r2SCAN+rVV10 run on a 2-atom Bi cluster on monolayer 1T-SnS2, lowest flat-lying form finished: minimum Bi-Bi interatomic distance in the cluster = 2.86 Å, distance to the nearest surface S atom = 2.58 Å, net Bader charge of the cluster = 0.72 e, net spin magnetization of the cluster by Hirshfeld partitioning = 0.0 μB, E_adh, frozen free-cluster reference (positive = bound) = 0.53 eV